Crystal & Space group & Case & Functional & True stress averaged over the two in-plane directions at ε_biax = 12% [GPa] & True stress averaged over the two in-plane directions at ε_biax = 13% [GPa] & True stress averaged over the two in-plane directions at ε_biax = 13.5% [GPa] & True stress averaged over the two in-plane directions at ε_biax = 14% [GPa] & True stress averaged over the two in-plane directions at ε_biax = 14.2% [GPa] & True stress averaged over the two in-plane directions at ε_biax = 14.5% [GPa] \\
\hline
zinc oxide & P6₃mc, #186 & wurtzite structure, in biaxial tension in (11-20), equal strains in the plane, free along its normal & DFT (r2SCAN) & 23.7 & 24.7 & 25.0 & 24.7 & 23.6 & 23.4 \\